Computed values

BF3 adsorbed on bare Ru(0001), coverage 0.99 per nm², intact
functional: r2SCAN+rVV10
net Bader charge on the adsorbate: -0.44 e
work function change on adsorption: 0.06 eV

adsorbed RhCl(CO) on Rh(111)
functional: rev-vdW-DF2
net Bader charge on the adsorbate: -0.38 e
work function change on adsorption (one adsorbate per 1.01 nm²): 0.14 eV
highest harmonic wavenumber of the adsorbate: 1819 cm-1